DFT results

Crystal  Space group  Case  Method  Remark  Result
Sc2InTe2S2  C2/m  -  DFT-LDA  -  density of states within about 0.4 eV of the Fermi level 0.332 states/eV per atom; highest zone-centre vibration of the computed cell 317.6 cm⁻¹
TiTe2  #227  -  rSCAN  -  density of states within about 0.4 eV of the Fermi level 0.451 states/eV per atom
Sn3Ge2Pb7  #8  -  GGA-PBEsol  -  density of states within about 0.4 eV of the Fermi level 0.246 states/eV per atom; shear modulus (Hill average) 13.31 GPa; Young's modulus (Hill average) 35.50 GPa; Poisson's ratio (Hill average) 0.334; longitudinal speed of sound in a polycrystal 2.681 km/s; transverse speed of sound in a polycrystal 1.339 km/s
LaZnHfAs3  #11  -  HSE03  -  density of states within about 0.4 eV of the Fermi level 0.099 states/eV per atom
Rh2FeGa  #123  -  HISS  -  density of states within about 0.4 eV of the Fermi level 0.209 states/eV per atom; spin polarisation near the Fermi level 4.74 %; largest spin moment on one atom 3.680 μB
InGa2P2Sb  #8  -  GGA-PBEsol  -  density of states within about 0.4 eV of the Fermi level 0.076 states/eV per atom
AlAu2Cu9  P-3m1  -  HSE  -  density of states within about 0.4 eV of the Fermi level 0.246 states/eV per atom; highest zone-centre vibration of the computed cell 271.9 cm⁻¹; energy of mixing from AuCu3 and AlCu3 in the Pm-3m structure 17.86 meV/atom
Pt2Pd2Mg  Immm  -  DFT-LDA  -  density of states within about 0.4 eV of the Fermi level 0.984 states/eV per atom
InGa2AlP3N  #25  -  HSE  -  density of states within about 0.4 eV of the Fermi level 0.019 states/eV per atom
Co2FeGa  #123  -  r2SCAN+rVV10  -  density of states within about 0.4 eV of the Fermi level 0.541 states/eV per atom; spin polarisation near the Fermi level -23.61 %; largest spin moment on one atom 2.985 μB
LaLu2Ga2  #69  -  HSE  -  density of states within about 0.4 eV of the Fermi level 0.534 states/eV per atom
RuZn2Pd  Cmmm  -  r²SCAN  -  density of states within about 0.4 eV of the Fermi level 0.788 states/eV per atom; highest zone-centre vibration of the computed cell 237.7 cm⁻¹
Ge4S6SeTe  #160  -  r²SCAN  -  density of states within about 0.4 eV of the Fermi level 0.242 states/eV per atom
ZrPtSTeSe2  Cm  -  MS-PBEl  -  density of states within about 0.4 eV of the Fermi level 0.140 states/eV per atom
In2NSb  P3m1  -  HSE  doubtful  density of states within about 0.4 eV of the Fermi level 0.313 states/eV per atom
TiAl  #51  -  GGA-PBEsol  -  density of states within about 0.4 eV of the Fermi level 0.950 states/eV per atom; Drude plasma energy (mean over directions) 3.698 eV; resistivity times mean free path, ρλ (mean over directions) 11.59 10⁻¹⁶ Ω m²
TiAl5Mo3Ni3  #35  -  HISS  -  density of states within about 0.4 eV of the Fermi level 0.382 states/eV per atom
ZnPdCu2  #123  -  GGA-PBEsol  -  density of states within about 0.4 eV of the Fermi level 0.230 states/eV per atom; highest zone-centre vibration of the computed cell 252.6 cm⁻¹
ScAu4Zn  #2  -  r2SCAN+D3(BJ)+SOC  -  density of states within about 0.4 eV of the Fermi level 0.359 states/eV per atom
IrRhPt10  #12  -  LDA (VWN)  -  density of states within about 0.4 eV of the Fermi level 1.519 states/eV per atom
Zr3S2  #139  -  GGA-PBEsol  -  density of states within about 0.4 eV of the Fermi level 0.569 states/eV per atom
Ta4Nb4NiPd3  #107  at 6 GPa  AM05  -  density of states within about 0.4 eV of the Fermi level 0.748 states/eV per atom
Ti3Mo2Ge3C8  #156  on the lattice of Ti3Mo2Si3C8  DFT-LDA  -  density of states within about 0.4 eV of the Fermi level 0.318 states/eV per atom
Hf2TiRu3Fe3Sn3  Imm2  on the lattice of Hf2TiRu3Fe3Ge3  GGA-PBEsol  -  density of states within about 0.4 eV of the Fermi level 0.275 states/eV per atom